Calculated properties

The etch step *WBr + *Br → WBr2(g) (the W is an adatom, and takes Br from the terrace) on W(110) + 3.5 Br nm⁻² (terrace) (A = 1.13 nm² per surface cell) was studied in r2SCAN+rVV10, where its W-Br distance at the transition state (a bond that the reaction forms) equals 3.23 Å, its W-Br distance at the transition state (a bond that the reaction breaks, shorter of two) equals 2.81 Å, its W-Br distance at the transition state (a bond that the reaction breaks, longer of two) equals 3.55 Å and its lower bound on the transition state's imaginary frequency equals 76 cm-1.